Calculated properties

* WTi2VS8 in Cmm2, +3.6% biaxial strain in the (001) plane, other dimensions held: DFT (PBEsol) calculated electronic band gap 0.00 eV